Calculated properties

CH3C(CH)CH2 adsorbed on Al/Cu-terminated θ-CuAl2(101) by optB88-vdW//rev-vdW-DF2 (remark: the same calculation in rev-vdW-DF2 missed its lab check) => formation energy relative to CH4(g) and H2(g) 3.41 eV
β-Ga2O3 (C2/m, No. 12), Fe_Ga–Li_Ga, charge -2, spin 5/2, on the Ga site with 6 O at a mean 2.00 Å and the Ga site with 6 O at a mean 2.00 Å, about C1 symmetry, nucleus: O with 3 Ga at 1.85 to 2.11 Å and 1 Fe at 2.08 Å, 2.08 Å from the atom with the most spin by r2SCAN on HSE06 geometries (remark: in a test radical the isotropic part was over 25% off the all-electron value) => ¹⁷O A_iso -11.3 MHz, A_dip(¹⁷O) (A∥ = A_iso + 2A_dip) -3.08 MHz
the gas-phase reaction GeMe3(OAc) → GeMe3 + OAc by CCSD(T)//PBE0-D3(BJ) (remark: not checked against measurements; the program warned about an electronic state) => bond strength as the dissociation enthalpy at T = 298 K 440.0 kJ mol⁻¹
fragmentation of surface-bound Al(CH3)2Cl into surface-bound Al(CH3)Cl and CH3 on aluminum-terminated Al3Ta(110) with 17.2 predeposited aluminum atoms per square nanometer, surface cell area 1.4 nm² by optB88-vdW//rev-vdW-DF2 (remark: the same calculation in rev-vdW-DF2 missed its lab check on clean surfaces' barriers) => reaction barrier measured from the adsorbed reactant 0.45 eV, apparent activation barrier, referenced to the gas-phase reactant -0.57 eV
a-In-W-O (In:W = 5:1) containing an H_i defect, model 1 (165 atoms/cell) by HISS + transition-state theory with r2SCAN prefactors (remark: a learned potential made the glass; the activation energy is too high, to judge by measurements on In-Ga-Zn oxides) => log₁₀(D / cm² s⁻¹) at 100 °C for EF = E_CBM, including trapping at q = -1 -20.1, log₁₀(D / cm² s⁻¹) at 200 °C for EF = E_CBM, including trapping at q = -1 -16.3, log₁₀(D / cm² s⁻¹) at 300 °C for EF = E_CBM, including trapping at q = -1 -13.8, log₁₀(D / cm² s⁻¹) at 400 °C for EF = E_CBM, including trapping at q = -1 -12.0
amorphous InGaZnO_x (In/Ga/Zn molar ratio 3/2/1), O atom (bonded to 1 In, 1 Ga and 2 Zn; 2.75 Å from the defect) at an O vacancy holding one H (charge -1; as H on metal; the missing O was bonded to 1 In, 2 Ga and 1 Zn; nearest metals Ga at 1.8 Å, In at 1.9 Å, Ga at 2.3 Å, Zn at 2.3 Å and Ga at 3.5 Å) by LAK on r2SCAN geometries (remark: such values missed their lab check; a learned potential made the glass; metals trap two of the electrons, and in HSE06 such forms are almost never as stable as charge +1) => electric quadrupole coupling constant C_Q of the O-17 nucleus 2.46 MHz
gas-phase dissociative ionization e⁻ + Ti(NH2)(NMe2)2 → Ti(NH2)(NMe2) + NMe2⁺ (rearranged) + 2 e⁻ by B2GP-PLYP-D3(BJ)//ωB97X-D3(BJ) (remark: not checked against measurements; a structure keeps a stray imaginary mode) => thermodynamic threshold (T = 0 K) 9.38 eV
(101) surface of α-cristobalite SiO2 with 4.9 fluorine atoms per square nanometer, etch step (*O)3SiF + CF3(g) → (*O)2SiF(CF3) + *O• (CF3• breaking the Si-O back bond, from the Si side), 1.63 nm² surface cell by HSE06-D3(BJ)//r2SCAN+rVV10 => theoretical band gap of the thin slab before the reaction step, including surface states 8.23 eV, E_HOMO − E_vac of the slab before reaction -10.30 eV, lowest unoccupied level of the slab relative to the vacuum level before reaction -2.07 eV, theoretical electronic gap of the thin slab model at the TS geometry, counting surface states 2.03 eV, theoretical E_gap (thin slab, incl. surface states, products adsorbed) 3.24 eV